DFT results

Ba2 S8 Sn3 [No. 12]; r²SCAN+rVV10; D_calc: 4.14 g cm⁻³; ΔE vs. competing phases: 75 meV atom⁻¹; cohesive energy (E_coh): 4.14 eV/atom
Bi2TeSe5 [P21/m]; r²SCAN+D4; D_calc: 5.99 g cm⁻³; ΔE vs. competing phases: 87 meV atom⁻¹
LiScO₂ (lithium scandium oxide) [No. 166]; DFT (r2SCAN); D_calc: 3.44 g cm⁻³; ΔE vs. competing phases: 43 meV atom⁻¹; cohesive energy (E_coh): 6.02 eV/atom
Pt1 Tc5 Zr6 [No. 71]; DFT (r2SCAN); D_calc: 9.63 g cm⁻³; ΔE vs. competing phases: -12 meV atom⁻¹; cohesive energy (E_coh): 6.50 eV/atom; density of states at the Fermi level: 0.64 per eV per atom
La1 Na1 O6 Sb1 Sc1 [No. 7]; DFT (r2SCAN); D_calc: 5.60 g cm⁻³; ΔE vs. competing phases: 5 meV atom⁻¹; cohesive energy (E_coh): 5.67 eV/atom
Cu3 O8 Ta2 [No. 2]; r²SCAN+U; D_calc: 7.54 g cm⁻³; ΔE vs. competing phases: 23 meV atom⁻¹
In1 Pd1 Ti6 [No. 200]; DFT (r2SCAN); D_calc: 6.20 g cm⁻³; ΔE vs. competing phases: 26 meV atom⁻¹; cohesive energy (E_coh): 4.56 eV/atom; density of states at the Fermi level: 1.05 per eV per atom
Tl6WO12 [R-3]; r²SCAN+rVV10; D_calc: 10.36 g cm⁻³; ΔE vs. competing phases: -14 meV atom⁻¹; cohesive energy (E_coh): 4.12 eV/atom